ZrMoSn2S4Se4 [P3m1] by LDA (VWN) => DOS within ~0.4 eV of E_F 0.400 states/eV per atom
Ga2Al2SnO8 [C2/m], +2% uniaxial strain parallel to [001] by PBE => average volume per atom 11.4 Å^3/atom